Calculated properties

| Compound | Case | Theory | Remark | Core-level Ti 2p3/2 binding-energy shift (relative to Ti bonded to 4 N in gaseous Ti(NMe2)4) [eV] | Final-state (screening) part of the Ti 2p3/2 shift (relative to Ti bonded to 4 N in gaseous Ti(NMe2)4) [eV] |
|---|---|---|---|---|---|
| β-Si3N4 (0001) surface without adsorbates | Ti atom (bonded to 4 N, and to N of the surface) of intact adsorbed Ti(NMe2)4, coverage 0.67 × 10¹⁴ cm⁻² | r²SCAN ΔSCF on r²SCAN+rVV10 geometries | not checked against measurements; the surface is metastable, as it has a lower form; at best metastable, as a reacted form is lower; less sure, as electrons probably drifted into a level that the hole pulls down; less sure for a transition metal in a compound | 2.04 | -1.93 |